{"formula": "Ga2ZrCl6", "sg": "P2_1/c", "xc": "r²SCAN+rVV10 shifted to the HSE06 gap", "direct absorption onset at α = 1 μm⁻¹ [eV]": 3.59, "computed absorption edge offset above Eg [eV]": 0.16, "direct absorption onset at α = 10 μm⁻¹ [eV]": 3.70, "direct-transition absorption coefficient α(589 nm) [per μm]": 0.00, "ideal solar cell efficiency for a 0.5 μm thick absorber with direct absorption only [%]": 1.1}